| formula | space group | theory | magnetization M [μB/atom] |
|---|---|---|---|
| BaMn4As3 | P4/mmm, no. 123 | DFT-r2SCAN | 0.00 |
| Ca2TiReO6 | C2/m, no. 12 | DFT-r2SCAN | 0.00 |